Computed values

* the reaction TaI5* → TaI4* + I* on Al-terminated Al3Ta(110) precovered with 17.2 H per nm², 1.4 nm² cell: harmonic transition-state theory on optB88-vdW//rev-vdW-DF2 (remark: the same calculation in rev-vdW-DF2 missed its lab check on clean surfaces' barriers; the surface itself rearranges; it may split as it lands; the search may have missed a lower arrangement of the layer; may include a further rebuilding of the surface; may be too fast, as any rise to the separated fragments isn't counted) log10 of the forward rate constant in s⁻¹ at 200 °C 11.8, log10 of the forward rate constant in s⁻¹ at 300 °C 11.9, log10 of the forward rate constant in s⁻¹ at 400 °C 11.9
* anatase-type TiO2 with Ti-site co-doping by 1 La and 1 P per 16 formula units, most stable configuration found, cell and ions fully relaxed, P1 symmetry, ideal anatase axes (a ≤ b), single-domain response at fixed strain, T = 0 K: DFT (LDA) (remark: the same calculation in r2SCAN+rVV10 missed its lab check; the cell is polar, so this may be a frozen ferroelectric's response) large-signal permittivity along b over ±1 MV/cm 46.0, polarization change ΔP along b under a field of 1 MV/cm applied in the stiffer sense 3.92 μC/cm², Wst (1 MV/cm, E ∥ b, stiffer sense) 1.95 J/cm³, induced polarization along b at 1 MV/cm for the field polarity with the larger response 4.05 μC/cm², energy storage density at 1 MV/cm along b, in the softer direction 2.02 J/cm³
* bixbyite In2O3 (No. 206), Ti_In-O_i associate, charge -1, on the In site with 6 O at 2.13 to 2.23 Å, atom: Ti with 7 O at 1.81 to 2.61 Å, part of the defect: PBEsol ΔSCF on r2SCAN geometries (remark: such values missed their lab check, which had only other elements) Ti 2p BE shift referenced to the titanium-on-indium defect with charge +1 -1.08 eV
* AlOs (No. 221), freestanding 1.06 nm (110) film, 5 atomic layers thick, [1-10] transport direction, T = 300 K: PBEsol on rescaled r2SCAN geometries (remark: not checked against measurements) ballistic conductance per width G/W at -0.2 eV relative to the Fermi level 13.0 G₀/nm, ballistic conductance per width G/W at -0.1 eV relative to the Fermi level 13.2 G₀/nm, ballistic conductance per width G/W at +0.1 eV relative to the Fermi level 11.7 G₀/nm, ballistic conductance per width G/W at +0.2 eV relative to the Fermi level 11.4 G₀/nm
* a-InGaZnO (In:Ga:Zn = 1:2:1), Ga atom (bonded to 4 O; 2.98 Å from the defect) at interstitial H (charge -1; as H on metal; nearest metals Zn at 1.6 Å, Ga at 1.9 Å, Ga at 3.0 Å, Ga at 3.1 Å and Ga at 3.2 Å): LAK on r2SCAN geometries (remark: such values missed their lab check; a learned potential made the glass; usually not the lowest form at this charge) ⁷¹Ga C_Q 17.9 MHz
* an O vacancy near the interface of HfO2/SiO2 on Si(001), 0.4 Å into the amorphous SiO2 from interface 3, the second interface of SiO2 with HfO2, at a site bonded to 2 Hf + 1 Si: DFT-r2SCAN (remark: one site in one model; a metastable level in HSE06; not converged with the cell's size; the same calculation in HSE06 missed its lab check) (+2/+1) charge transition level above the Si VBM 0.67 eV
* a-InGaZnO (In:Ga:Zn = 2:1:2), In atom (with a share of the trapped electrons; neighbours O at 2.11, 2.23, 2.24, 2.25 and 2.41 Å; nearest metal In at 2.93 Å; 1.97 Å from the defect) at an O vacancy (charge 0; the missing O was bonded to 2 In and 1 Ga; nearest metals In at 1.5 Å, In at 2.0 Å, Ga at 2.1 Å, Ga at 3.2 Å and Zn at 3.4 Å): LAK on r2SCAN geometries (remark: such values missed their lab check, which had only other elements; a learned potential made the glass) nuclear quadrupole interaction constant C_Q(¹¹⁵In) 211 MHz, ηQ 0.49
* 3-atom Re nanocluster on the (101) face of α-cristobalite SiO2 carrying 2.4 Me3SiO groups/nm² and 2.4 OH groups/nm², most stable flat-lying geometry: r2SCAN+rVV10 (remark: may include a change of the surface itself; an atom lies within the surface) minimum intra-cluster Re-Re bond length 2.18 angstrom, distance to the nearest surface H atom 1.86 angstrom, Q_Bader of the cluster 0.30 e, cluster net spin magnetic moment from Hirshfeld analysis 0.9 Bohr magnetons, E_adh, frozen free-cluster reference (positive = bound) 2.12 eV
* ZnO, Re_Zn defect, spin magnetic moments of 1 and 2 μB in charge states +4 and +3, respectively: DFT-r2SCAN (remark: an unsure charge correction; one charge would lose its carrier to a band) configuration coordinate displacement ΔQ for the +4/+3 transition 2.92 amu^½ Å, maximum ionic displacement between the +4 and +3 charge states 0.22 angstrom
* H/Si(110) at a coverage of one H on every top-layer Si atom, etch step H2O2(g) → H2O (near the surface, with no covalent bond to it) + O (on the site's own Si and its neighbour H), with the surface's Si-H parted (the first reaction of H2O2 near the Si-Si back bond of (*Si)(*SiH)2SiH), simulation box with 1.25 nm² in-plane area: HSE06-D3(BJ)//r2SCAN+rVV10 with a ωB97M-V cluster correction (remark: not checked against measurements) ΔE_ads prior to reaction (< 0 when bound) -0.17 eV, product energy relative to the separated reactants -4.48 eV
* Si diffusion along the Σ5 (001) twist grain boundary in fcc Ir: RPBE (remark: the same calculation in r2SCAN missed its lab check) ΔE_sub of Si relative to the most stable Si state there 0.00 eV, energy of the Si–vacancy pair on the Ir lattice sites above the Si ground-state configuration there 0.89 eV, Si interstitial(cy) energy relative to the Si ground-state configuration there 0.74 eV
* amorphous In-Ga-Zn oxide (In:Ga:Zn = 3:2:1), O atom (bonded to 2 In and 1 Ga; 3.57 Å from the defect) at interstitial H (charge +1; as a hydroxyl; nearest metals Ga at 2.4 Å, Zn at 2.7 Å, In at 2.7 Å, Ga at 2.8 Å and In at 3.2 Å): LAK on r2SCAN geometries (remark: such values missed their lab check; a learned potential made the glass) NQCC C_Q for ¹⁷O 5.10 MHz
* monoclinic ZrO2(-111) hydroxylated to 4.5 bridged OH groups/nm², C atom (in C3H9NOZr; bonded to 3 H and N) of the adsorbed product of the step (O)2Zr(NEtMe)2* + H2O → (O)2Zr(NEtMe)(OH)* + HNEtMe (earlier: Zr(NEtMe)4 binds at O-H and loses NEtMe as HNEtMe, then the grafted group loses NEtMe as HNEtMe to another O-H), areal coverage of 0.75 per square nanometer: HSE06 ΔSCF on r2SCAN+rVV10 geometries (remark: not checked against measurements; the product may have lower forms) ΔEB(C 1s) referenced to the mean of 4 C atoms bonded to 3 H and N in gas-phase TEMAZ -0.50 eV
* Al(C2H5)3* → Al(C2H5)2* + C2H5* over Al3Sc(111) terminated by Al and Sc, Cl precoverage 6.9 nm⁻², slab area 1.16 × 10⁻¹⁴ cm² per cell: rev-vdW-DF2 (remark: this method missed its lab check on clean surfaces' barriers; the layer rearranges into a higher form than its reference, and a lower one may exist) intrinsic activation energy of the surface step, from the adsorbed reactant 0.38 eV
* Bi interstitial in a-Ti35Al15N50, starting positions at the largest voids, after relaxation, mean over sites: DFT-r2SCAN (remark: this method missed its lab check; a learned potential made the glass; a lower path may be missing; the glass settled further at some sites; other atoms move most in some hops; single hops understate the barrier to diffusion) minimum single-hop barrier 2.86 eV, saddle-point solution energy of the lowest-barrier hop vs. bulk Bi 4.72 eV
* AlN, Be_Al-Ti_Al associate, charge +1, spin 1/2, about Cs symmetry, nucleus: Ti with 4 N at 1.91 Å, part of the defect, 5.0 Å from the atom with the most spin: PBEsol on HSE06 geometries (remark: not checked against measurements) CQ(⁴⁷Ti) 11.9 MHz